Simulation summary

RbMgP (space group P4/nmm); PET-OMat-S (machine-learned potential); formation energy per atom: -0.6 eV per atom
rhombohedral GeInTe (space group No. 166), at the lattice parameters of InSnTe; HSE06; theoretical energy gap: 0.0 eV